Simulation summary

tetragonal Cd4PbS5 in I4/mmm, No. 139 | DFT (PBEsol) (remark: without LO-TO splitting) | highest zone-center phonon 275 cm⁻¹